DFT results

- Zr4Ag (space group I4/m): LDA electronic DOS in a window of about ±0.2 eV centered on the Fermi energy 1.051 states/eV per atom
- ordered NiSe0.5S1.5 (space group P-3m1, No. 164), two-dimensional (2D) nanosheet, 2 ML: r²SCAN electronic DOS in a window of about ±0.2 eV centered on the Fermi energy 0.403 states/eV per atom
- Sc4PS4 (space group I4/m, No. 87): r²SCAN electronic DOS in a window of about ±0.2 eV centered on the Fermi energy 0.284 states/eV per atom
- LaCoGeN (space group P4/nmm), (100) surface, 7.6 Å film: r²SCAN+rVV10 electronic DOS in a window of about ±0.2 eV centered on the Fermi energy 0.370 states/eV per atom
- GaZr2Y, thin (110)-oriented layer, around 8 Å in thickness, indices relative to the ordered structure's axes, outermost Zr exchanged for Ta: r²SCAN electronic DOS in a window of about ±0.2 eV centered on the Fermi energy 1.174 states/eV per atom
- AuAsTe (space group C2/m, No. 12): HSE electronic DOS in a window of about ±0.2 eV centered on the Fermi energy 0.252 states/eV per atom
- TiWO4 (space group Pmc2_1, No. 26), (110) surface, 7.2 Å thick film: GGA-PBEsol electronic DOS in a window of about ±0.2 eV centered on the Fermi energy 0.579 states/eV per atom
- PtCa2As2, thin (001)-oriented layer, around 10 Å in thickness, indices relative to the ordered structure's axes, outermost As exchanged for Sb: r²SCAN electronic DOS in a window of about ±0.2 eV centered on the Fermi energy 0.402 states/eV per atom
- CoIr3 (space group P-6m2, No. 187), (11-20) surface, 6.7 Å thick film: GGA-PBEsol electronic DOS in a window of about ±0.2 eV centered on the Fermi energy 1.601 states/eV per atom, spin polarization near the Fermi level -11.88 %, largest single-site spin moment (m_max) 1.822 μ_B
- USbTe (space group P4/nmm), (100) surface, 8.5 Å film: GGA-PBEsol electronic DOS in a window of about ±0.2 eV centered on the Fermi energy 2.606 states/eV per atom, spin polarization near the Fermi level 87.60 %, largest single-site spin moment (m_max) 2.332 μ_B
- SnRuVTi (space group F-43m, No. 216), (110) surface, 8.9 Å thick film: LDA electronic DOS in a window of about ±0.2 eV centered on the Fermi energy 1.026 states/eV per atom, spin polarization near the Fermi level 20.04 %, largest single-site spin moment (m_max) 2.041 μ_B
- SnCuAg2Se4 (space group I-42m, No. 121): HSE electronic DOS in a window of about ±0.2 eV centered on the Fermi energy 0.470 states/eV per atom
- RuWV, thin (100)-oriented layer, with a thickness of about 8 Å: r²SCAN electronic DOS in a window of about ±0.2 eV centered on the Fermi energy 0.904 states/eV per atom
- TiCoGe (space group P63mc), (10-10) surface, 13.7 Å film: HSE electronic DOS in a window of about ±0.2 eV centered on the Fermi energy 0.550 states/eV per atom
- NiAl5 (space group P-3m1), (11-20) surface, 4.2 Å film: r²SCAN (remark: doubtful) electronic DOS in a window of about ±0.2 eV centered on the Fermi energy 0.466 states/eV per atom
- TiPt5, (100) film, about 10 Å thick: GGA-PBEsol electronic DOS in a window of about ±0.2 eV centered on the Fermi energy 0.794 states/eV per atom